| Formula | System | Method | Remark | Reaction enthalpy ΔH at T = 298 K [eV] |
|---|---|---|---|---|
| reaction Mo(acac)3(g) + 3/4 (CH3)3CNH2(g) → Mo(s) + 3/4 CH3CN(g) + 27/4 C2H4(g) + 3 CO2(g) | acac: acetylacetonate | ωB97M(2) with measured sublimation enthalpies | the same calculation in ωB97M-V missed its lab check | 5.64 |
| reaction RuCp2(g) + 20 O3(g) → Ru(s) + 10 CO2(g) + 5 H2(g) + 20 O2(g) | - | ωB97M-V with measured sublimation enthalpies | this method missed its lab check | -80.19 |
| reaction Rh(C2H4)2Cp(g) + 23/2 H2(g) → Rh(s) + 9 CH4(g) | - | ωB97M-V with measured sublimation enthalpies | this method missed its lab check | -10.12 |